Simulation summary

With HSE06 on r²SCAN+rVV10 geometries, we obtain for an untwisted (0°) bilayer of SnS2 atop GaS with the bottom-to-top stacking sequence AbbA BcA (sites labeled bottom to top, uppercase for anions and lowercase for cations, strained to the same lattice parameter) (remark: not checked against measurements) a theoretical band gap of 1.79 eV.

With PW6B95-D3(BJ)//ωB97X-D3(BJ), we obtain for the gas-phase reaction Ru(C2H5)Cp(CO) + SiF(OH)(OSiH3)2 → RuH(OSiF(OSiH3)2)(C2H5)Cp(CO) (second reactant: a molecular model of a silanol beside a fluoride; surface modeled: silica) (remark: not checked against measurements) a H(TS) − H(separated reactants) at 298 K on the singlet (S = 0) surface of 66.1 kJ/mol.

With CCSD(T)//ωB97X-D3(BJ), we obtain for gaseous SiF3Br (name: bromotrifluorosilane) an ionization energy without geometry relaxation of 12.14 eV and an adiabatic ionization potential of 11.55 eV.

Calculations on Nb3B4 [Immm] (r2SCAN structure, axes a < b < c) with PBEsol + Boltzmann transport with a constant mean free path (remark: not checked against measurements) yield a transverse orbital magnetoresistance Δρ/ρ at Bλ = 100 T nm (averaged over three axes) of 1.7 %, a transverse orbital magnetoresistance Δρ/ρ at Bλ = 1000 T nm (averaged over three axes) of 40 %, an orbital Δρ_∥/ρ_0 averaged over three axes at Bℓ = 100 T·nm of 1.0 % and an orbital Δρ_∥/ρ_0 averaged over three axes at Bℓ = 1000 T·nm of 20 %.

Calculations on an O atom (bonded to 2 In and 2 Zn; 3.89 Å from the defect) at interstitial H (charge +1; as a hydroxyl; nearest metals Ga at 2.4 Å, In at 2.7 Å, Zn at 2.9 Å, In at 2.9 Å and Zn at 3.2 Å) in amorphous InGaZnO4 with a low mass density of 4.75 g cm⁻³ with LAK on r²SCAN geometries (remark: such values missed their lab check; a learned potential made the glass) yield a ¹⁷O quadrupolar coupling constant C_Q of 1.91 MHz.

With binary-encounter-Bethe (BEB) theory on Hartree-Fock orbitals with an ωB97M-V threshold, we obtain for gaseous SiHI (name: iodosilylene) (remark: not checked against measurements) a peak value of the total electron ionisation cross-section Q_ion of 9.65 Å² and an electron energy E_max at peak ionization cross section of 52 eV.

Calculations on one Ne atom in amorphous silicon oxycarbide with 9% C and no H (modelled as Si42C10O64) with r²SCAN on r²SCAN+rVV10 geometries (remark: not checked against measurements; the glass is a bond-switching model; in some cells the top is approximate, as no saddle converged) yield an activation energy for permeation, from the gas phase to the top of the easiest path through the glass (median of 5 cells) of 0.25 eV and a diffusion energy barrier ΔE_diff (top of the easiest pathway through the glass, with the lowest-energy site as zero), median value for 5 cells of 0.31 eV.

With HSE06 on r²SCAN+rVV10 geometries, we obtain for a perovskite-type SrTiO3/SrSnO3 superlattice with (001) interfaces (1 + 1 cation layers per period, relaxed at zero stress, P1) (remark: not checked against measurements; its symmetry isn't settled) a theoretical band gap of 3.77 eV.

With rev-vdW-DF2, we obtain for the CH3C(CH2)NCHCNC* → CH3C(CH2)NCHC* + CN* reaction on nickel-terminated δ-Ni2Si(100) (axes b < a < c) a r(N···C) of the scissile bond in the transition structure of 1.94 Å, a rigid-slab imaginary frequency at the first-order saddle point, given as a positive number of 335 1/cm, a q_Bader(ads) at the TS of -1.06 e and a ΔZPE‡ (forward) of -0.05 eV.

With r²SCAN + transition-state theory, we obtain for V_O in a-In-Ga-O (In:Ga = 3:1) (averaged across samples) (remark: a learned potential made the glass; not checked against measurements) an E_a of defect diffusion in charge state +2, 100–400 °C of 1.39 eV.

With r²SCAN+rVV10//rev-vdW-DF2, we obtain for decomposition of adsorbed Rh(CH2CHCH2)(CH2CHCH) to adsorbed Rh(CH2CHCH2) and adsorbed CH2CHCH on the Rh(111) surface (remark: the same calculation in rev-vdW-DF2 missed its lab check; the saddle has no imaginary mode on a rigid slab; the slab's lower magnetic state isn't used) an energy barrier for the surface reaction from the adsorbed initial state of 0.46 eV.

With harmonic transition-state theory on rev-vdW-DF2, we obtain for the reaction Ni(Cp)* → Ni* + (Cp)* on Ni(111) (remark: this method missed its lab check on barriers) a decadic logarithm of the forward rate coefficient in s⁻¹ at 200 °C of 8.2, a decadic logarithm of the forward rate coefficient in s⁻¹ at 300 °C of 8.8, a decadic logarithm of the forward rate coefficient in s⁻¹ at 400 °C of 9.2 and a log10 of the backward rate constant in site⁻¹ s⁻¹ at 300 °C and unit coverages of 10.0.

With r2SCAN, we obtain for Co_i in amorphous HfSiO4 (charge state 0, averaged over cells) (remark: a learned potential made the glass) a Co Bader charge, initial configuration of migration of 0.41 e, a total magnetization at the starting point of the migration path of 1.7 μ_B, a nearest-neighbour distance of Co in the initial state of migration of 1.92 Å and a strain energy of the glass in the initial state of migration of 1.27 eV.

With r2SCAN, we obtain for the H–C complex (H_i–C_O) in bixbyite indium oxide [Ia-3, #206] (charge +1, C1 symmetry, atom: the defect's H, with 1 C and 1 In as neighbours) a C-H-In angle of 122 °.

With ωB97M-V//ωB97X-D3(BJ), we obtain for the gas-phase dissociative electron attachment e⁻ + GeH(OH) → Ge(OH)⁻ + H (remark: not checked against measurements) a thermochemical threshold E_th(0 K) of 2.31 eV.

Calculations on the surface step WF6* + Si* → WF5* + SiF* on the (110) face of tungsten with harmonic transition-state theory on RPBE//rev-vdW-DF2 (remark: an adsorbed state has a lower form, perhaps behind a barrier) yield a 200 °C forward rate constant per site at unit coverages, log10(k/s⁻¹) of 6.3, a 300 °C forward rate constant per site at unit coverages, log10(k/s⁻¹) of 7.5 and a 400 °C forward rate constant per site at unit coverages, log10(k/s⁻¹) of 8.3.

Calculations on interstitial Rh in beta-Si3N4 [P63/m] (net spin 1 μB at charge 0 and 0 μB at charge -1) with r2SCAN (remark: such values missed their lab check) yield a ΔE_rel at q = 0, initial geometry q = -1 of 1.03 eV, a S (q = 0, from the q = -1 geometry) of 46, an effective phonon frequency ħΩ for charge state 0 in the 0/-1 configuration coordinate diagram of 18 meV, a ΔE_rel at q = -1, initial geometry q = 0 of 1.19 eV, a S (q = -1, from the q = 0 geometry) of 47 and an effective phonon frequency ħΩ for charge state -1 in the 0/-1 configuration coordinate diagram of 22 meV.

With r²SCAN+rVV10//rev-vdW-DF2, we obtain for the reaction Cu(P(CH3)3)(Cp)* → Cu(cyclo[CCHCHCHCH])(P(CH3)3)* + H* on Al-terminated θ-CuAl2(001) (remark: this method puts whole depositions too far uphill) a reaction energy at infinite separation of the adsorbed species of -0.19 eV.

With r²SCAN-D4/SMD//B3LYP-D4, we obtain for the aqueous cleavage of the Si-O bond of SiH-O at a corner of the cage Si4O6, whose other corners bear H (a cluster model of hydrogen silsesquioxane) by water (helped by H3PO4) (3 further explicit waters, etchant at 1 mol/L, associative path) (remark: this method missed its lab check; the change with temperature is unreliable; a lower path may exist) a log₁₀(k_TST/s⁻¹) per bond (80 °C, [etchant] = 1 M) of 3.5 and a log₁₀(k_TST/s⁻¹) per bond (160 °C, [etchant] = 1 M) of 3.4.

With ωB97M-V without VV10//ωB97X-D3(BJ), we obtain for gaseous GaH2(NEtMe) (name: (ethylmethylamido)dihydridogallium) a μ of 0.71 D.

With LDA, we obtain for polar orthorhombic (Pca21) Hf0.5Zr0.5O2 with Se on 3.12% of the anion sites (σ = 0, Hf16Zr16O62Se2 SQS (one configuration), monodomain, direction 1 = longest axis, direction 3 = +P defined from the fluorite structure) (remark: not checked against measurements) a piezoelectric stress coefficient e33 of -1.83 C/m², a piezoelectric stress coefficient e31 of -0.93 C/m², a piezoelectric stress coefficient e32 of -1.88 C/m², a piezoelectric stress coefficient e15 of -0.19 C/m² and a piezoelectric stress coefficient e24 of 0.56 C/m².

Calculations on the aqueous oxidation of the Si-Ge bond of SiH2(GeH3)-GeH3 (a cluster model of SiGe) by H2O2 with HF (3 further explicit waters, etchant at 1 mol/L, its parts already together, one-step oxidation) with LC-ωPBE-D3(BJ)/SMD//B3LYP-D4 (remark: this method missed its lab check; ωB97M-V's barriers for Ge and SiGe are far above those from measured etch rates) yield an overall free-energy barrier ΔG‡ (25 °C, largest climb from the reactants or any earlier minimum) of 153.3 kJ/mol and a decadic logarithm of the Eyring–Polanyi rate per bond in s⁻¹ at 25 °C with the pre-formed etchant complex at 1 mol dm⁻³ of -14.1.

With LAK, we obtain for Al-for-Hf substitution in the TaN(001)/a-HfO2/TaN(001) stack (8.9 angstrom from the electrode's outer atomic plane at interface no. 2, inside non-crystalline HfO2, bonding partners 6 O, 8.0×10¹³ per square centimetre) (remark: one site in one model; the defect moves or rebonds away from this site; includes a wider rearrangement of the stack; far spins add noise; not checked against measurements) an E_f at the electrode Fermi level, relative to fcc Al and hcp Hf of 0.93 eV.

Calculations on cadmium-doped Hf0.5Zr0.5O2, monoclinic P21/c polymorph, 9.38% cation-site substitution, 4.69% of O sites vacant as compensation (cell and ions relaxed to zero stress, single Zr15Hf14Cd3O61 SQS cell) with HSE06 (remark: not checked against measurements) yield a theoretical band gap (counting any defect levels) of 4.68 eV.

With r²SCAN+rVV10, we obtain for wurtzite AlN with Ga on 16.7% of the cation sites and La on 16.7% of the cation sites (stress-free, one quasi-random Al32Ga8La8N48 cell) a basal-plane static dielectric constant at fixed strain of 11.86 and a static dielectric constant parallel to c at constant strain, ε_∥^S of 13.53.

With PBEsol, we obtain for the In–vacancy pair moving on the Ir sublattice in fcc iridium (path: the lowest for long-range travel) (remark: this method missed its lab check) a migration barrier at a hydrostatic volumetric strain of -1.5% of 3.071 eV, a migration barrier at a hydrostatic volumetric strain of +1.5% of 2.832 eV, a lowest migration barrier over all orientations under -2% biaxial strain in the (111) plane of 3.066 eV, a lowest migration barrier over all orientations under +2% biaxial strain in the (111) plane of 2.646 eV, an E_m under [100] uniaxial stress at -1% strain (most favourable orientation) of 2.888 eV and an E_m under [100] uniaxial stress at +1% strain (most favourable orientation) of 2.784 eV.

Calculations on the loss of F⁻ from ZrF(OH) on gas-phase electron attachment to leave neutral Zr(OH) with B2GP-PLYP-D3(BJ)//ωB97X-D3(BJ) (remark: not checked against measurements; a ground state's spin is unsure; spin-contaminated) yield a thermochemical threshold E_th(0 K) of 3.33 eV.

Calculations on gaseous GaHEt2 (name: diethylhydridogallium) with binary-encounter-Bethe (BEB) theory on Hartree-Fock orbitals with an ωB97M-V threshold (remark: not checked against measurements) yield a total electron impact ionisation cross-section at 70 eV of 14.8 Å², a total electron impact ionisation cross-section at 100 eV of 14.3 Å², a total electron impact ionisation cross-section at 200 eV of 11.4 Å², a total electron impact ionisation cross-section at 500 eV of 6.82 Å² and a total electron impact ionisation cross-section at 1000 eV of 4.20 Å².

With r²SCAN+rVV10 + harmonic transition-state theory on rescaled r²SCAN geometries and vibrations, we obtain for Cl_i migration in rhodium aluminide (RhAl) [Pm-3m, #221] (remark: not checked against measurements; the small cell strains the interstitial, raising its energy; the small cell strains the saddle, raising its energy; most of the impurity would be trapped at vacancies, so a measured diffusivity would be lower) a log10 of the diffusion coefficient in m²/s at 100 °C of -12.3, a log10 of the diffusion coefficient in m²/s at 400 °C of -9.9, a log10 of the diffusion coefficient in m²/s at 800 °C of -8.8, an activation energy for diffusion from the Arrhenius slope at 400 °C of 0.40 eV and a common logarithm of the diffusion frequency factor D₀ in m²/s at 400 °C of -6.9.

With r²SCAN with HSE06 band edges, we obtain for S on O's site in HfZrO4 [P21] (an ordered alloy, on the 2a site with 2 Zr + 1 Hf + 1 O neighbours at a mean 2.21 Å) (remark: an unsure finite-size correction; the host's gap may be too narrow) a (2+/4+) charge transition level above the VBM of 1.33 eV and a (2+/4+) charge transition level below the CBM of 4.38 eV.

Calculations on MgIr2 [P6_3/mmc, #194] (DFT-r2SCAN optimised crystal structure) with LAK yield a specific Sharvin conductance, (0001) plane of 0.611 ×10¹⁵ S/m², a specific Sharvin conductance, (10-10) plane of 0.661 ×10¹⁵ S/m², a specific Sharvin conductance, (11-20) plane of 0.667 ×10¹⁵ S/m² and a specific Sharvin conductance, (10-11) plane of 0.693 ×10¹⁵ S/m².

Calculations on the gas-phase dissociative ionization e⁻ + GaH2(PH3) → GaH2 + PH3⁺ + 2 e⁻ with r²SCAN-D4//ωB97X-D3(BJ) (remark: not checked against measurements) yield a thermochemical threshold E_th(0 K) of 10.27 eV.